DFT results

Formula	System	Method	Remark	Impurity segregation energy with respect to a substitutional lattice site in bulk TiSi₂ (negative if bound) [eV]
Zn substitution for Si at the (011) TB of C54 TiSi₂	occupying the Si site 1.1 Å away from the GB plane, solute areal density 1/(1.13 nm²), shortest axis a, longest axis c	r2SCAN	not checked against measurements	-0.19